Computed values

r²SCAN + spin-orbit coupling predicts that tetragonal ZnNi₂CoN [P4/mmm, #123] has a magnetocrystalline anisotropy coefficient of 0.17 MJ/m³, a magnetocrystalline anisotropy energy of 0.056 meV per magnetic atom and a μ₀H_a of 1.1 T.
DFT (r2SCAN) predicts that iridium-193 Mössbauer spectra of rhombohedral Ir₂RhTi₄ [R3̄m, #166] has a quadrupole splitting (QS) at the Ir site of 0.42 mm/s, an EFG Vzz (Ir) of 2.70 ×10²¹ V/m² and an asymmetry parameter of the electric field gradient at Ir of 0.00.
DFT (r2SCAN) predicts that gold-197 Mössbauer spectra of monoclinic AuBi₃O₆ [P2/m, #10] has a quadrupole splitting (QS) at the Au site of 2.01 mm/s, an EFG Vzz (Au) of 18.6 ×10²¹ V/m² and an asymmetry parameter of the electric field gradient at Au of 0.30.
DFT (r2SCAN) predicts that Y2HfInN [P4/mmm] has an EFG Vzz (Y) of -10.3 ×10²¹ V/m², an asymmetry parameter of the electric field gradient at Y of 0.35, an EFG Vzz (Hf) of -59.5 ×10²¹ V/m², an asymmetry parameter of the electric field gradient at Hf of 0.00, an absolute value of the nuclear quadrupole coupling constant of hafnium of 4848 MHz and a max. NQR freq. (Hf) of 1039 MHz.
DFT (r2SCAN) gives Cs3SiF7 [P4/mbm] a Fröhlich α (holes) of 19.7.
DFT (r2SCAN) gives gold-197 Mössbauer spectra of orthorhombic AuSr [Cmcm, #63] a quadrupole splitting (QS) at the Au site of 1.41 mm/s, an EFG Vzz (Au) of 12.6 ×10²¹ V/m² and an asymmetry parameter of the electric field gradient at Au of 0.57.
r²SCAN + spin-orbit coupling gives monoclinic MnSrNa₂Br₈ [P2/m, #10] a magnetocrystalline anisotropy coefficient of 0.15 MJ/m³ and a magnetocrystalline anisotropy energy of 0.32 meV per magnetic atom.
DD-RSH-CAM predicts that Tl_Se in monoclinic HfTl₂Se₃ [P2₁/m, #11] (Wyckoff position 2e at (0.45, 0.25, 0.29)) has a (+3/+2) charge transition level above the VBM of 0.34 eV, a (+3/+2) charge transition level below the CBM of 0.75 eV, a (+2/+1) charge transition level above the VBM of 0.62 eV and a (+2/+1) charge transition level below the CBM of 0.46 eV.